DFT results

- gamma AlTi, point defect Ga$_{Al}$, substitution level 1/16: DFT-PBEsol average DOS within approximately ±0.4 eV of the Fermi level 0.885 states/eV per atom